With transition-state theory on HSE06-D3(BJ)//r²SCAN+rVV10, we obtain for H2 adsorbed on amorphous SiO2 (4.1 OH per nm²) with Ru(tmm)(CO)3 chemisorbed as O-Ru(CO)3(tmm·H)* via H transfer from O-H* to the tmm ligand (surface cell area 1.45 nm², p = 10 Pa) (remark: not checked against measurements; one patch of a glass that a learned potential made; the slab has a lower form) a log10 θeq of the intact molecule at 250 °C, neglecting reactions of -8.0. With transition-state theory on ωB97M-V//r²SCAN+rVV10, we obtain for tricarbonyl(trimethylenemethane)ruthenium adsorbed on a full inhibitor layer of acetic acid (bound by AcOH + OH* → C2H3O2* + H2O; 5.4 per nm²) on amorphous Al2O3 with 7.2 OH per nm² (1.11 nm² cell, gas at 10 Pa) (remark: not checked against measurements; one patch of a glass that a learned potential made; the reference layer relaxed to a lower form; the slab has a lower form; with estimated vibrations) a log10 θeq of the intact molecule at 250 °C, neglecting reactions of -8.7. Calculations on bis(acetylacetonato)dioxomolybdenum adsorbed on a full inhibitor layer of butanethiol (bound by BuSH → C4H9S* + ½ H2; 5.9 per nm²), less one molecule per cell, on clean molybdenum (110) surface (surface cell area 1.54 nm², p = 10 Pa) with transition-state theory on rev-vdW-DF2//r²SCAN+rVV10 (remark: not checked against measurements; with estimated vibrations) yield a log10 θeq of the intact molecule at 250 °C, neglecting reactions of -9.1. With transition-state theory on rev-vdW-DF2//r²SCAN+rVV10, we obtain for RuO4 adsorbed on a full inhibitor layer of acetylacetone (enol) (bound by Hacac + NH2* → C5H7O2* + NH3; 3.4 per nm²) on amorphous Si3N4 with 4.3 NH2 and 4.3 NH per nm² (1.16 nm² cell, gas at 10 Pa) (remark: not checked against measurements; one patch of a glass that a learned potential made; the slab has a lower form; with estimated vibrations) a log10 θeq of the intact molecule at 250 °C, neglecting reactions of -8.4.